Computed values

Ir$_{2}$Rh$_{7}$ intermetallic (P$\bar{3}$1m, No. 162), (11$\bar{2}$0) slab, slab thickness = 4.6 Å
functional: HSE
remark: doubtful: it includes the strain energy of another functional's geometry
surface energy σ: 2.71 J/m²

Sr$_{2}$PtAl intermetallic (R3m, No. 160), (11$\bar{2}$0) slab, slab thickness = 10.8 Å
functional: r²SCAN
surface energy σ: 0.68 J/m²

TiPtAuCu (I-4m2), (100) surface, 11.7 Å film
functional: r²SCAN
surface energy σ: 1.88 J/m²

Ta$_{2}$NbW$_{3}$Mo$_{6}$ intermetallic (Immm, No. 71), (0 0 1) slab, slab thickness = 13.4 Å
functional: HSE
remark: doubtful: it includes the strain energy of another functional's geometry
surface energy σ: 3.29 J/m²

Mg$_{6}$AgAl intermetallic (I4/mmm, No. 139), (1 0 0) slab, slab thickness = 8.9 Å
functional: SG4
remark: doubtful: it includes the strain energy of another functional's geometry
surface energy σ: 0.86 J/m²

Bi$_{3}$Se$_{3}$O (0001) (P6$_{3}$/m, No. 176), slab thickness = 12.1 Å
functional: GAM
remark: doubtful: it includes the strain energy of another functional's geometry
surface energy σ: 0.11 J/m²

TiCu$_{2}$ intermetallic (Cmcm, No. 63), (1 0 0) slab, slab thickness = 7.9 Å
functional: r²SCAN
surface energy σ: 2.29 J/m²

Zr$_{2}$NbIn intermetallic (P4/mmm, No. 123), (1 1 0) slab, slab thickness = 7.5 Å
functional: rMS-RPBEl
remark: doubtful: it includes the strain energy of another functional's geometry
surface energy σ: 1.62 J/m²

Mg$_{5}$Rh$_{6}$Bi intermetallic (Cmmm, No. 65), (0 1 0) slab, slab thickness = 19.8 Å
functional: GGA-PBEsol
surface energy σ: 1.81 J/m²

Rh3Co7 (Amm2), (110) surface, 7.8 Å film
functional: SevenNet-l3i5 (machine-learned potential)
surface energy σ: 2.36 J/m²

strontium osmium hydride Sr$_{2}$OsH$_{6}$ (Fm$\bar{3}$m, No. 225), (1 1 0) slab, slab thickness = 10.7 Å
functional: BLYP
remark: doubtful: it includes the strain energy of another functional's geometry
surface energy σ: 0.61 J/m²

Pt$_{4}$Cu$_{5}$ intermetallic (I4/mmm, No. 139), (0 0 1) slab, slab thickness = 7.6 Å
functional: r²SCAN
surface energy σ: 1.97 J/m²